## AgCd2AlS4 (Pmn21), temperature: 600, bands: hse06, carriers: holes, doping: 19
AMSET without the carriers' screening of phonons (r2SCAN's bands fitted to HSE06's, with spin-orbit coupling) results
mobility of holes at 600 K by AMSET: 2 cm²/(V s)
mobility of holes at 600 K by AMSET along the second-best axis: 2 cm²/(V s)
share of polar phonons in the pure crystal's scattering of holes at 600 K: 91 %
rate at which polar phonons scatter holes in the pure crystal at 600 K: 345.9 per ps
mobility with 10¹⁹ holes per cm³ at 600 K by AMSET: 2 cm²/(V s)
conductivity with 10¹⁹ holes per cm³ at 600 K by AMSET: 3 S/cm

## Ta2Mo2O11 (R-3m)
DD-RSH-CAM with spin-orbit coupling results
calculated band gap: 5.34 eV

## BiTh2N2 (I4/mmm)
r2SCAN results
shear modulus: 37.1 GPa
Young's modulus: 95 GPa

## HgNb2O6 (Pbcn)
HSE06 results
formation energy: -2.15 eV/atom